Computed values

compound & symmetry & case & functional & result \\
\hline
Ga3AlN4 & P-43m & - & GGA-PBE & lattice constant a 4.511 Å; density 5.284 g/cm³; mean distance to the nearest neighbour 1.931 Å; shortest distance from N to its first shell of neighbours 1.908 Å; longest distance from N to its first shell of neighbours 1.969 Å \\
AuInSeTe & R3m & +1.6% uniaxial strain along [0001] & GGA-PBE & lattice constant a 4.531 Å; lattice constant c 22.04 Å; density 6.590 g/cm³; mean distance to the nearest neighbour 2.713 Å; shortest distance from Au to its first shell of neighbours 2.642 Å; longest distance from Au to its first shell of neighbours 2.642 Å \\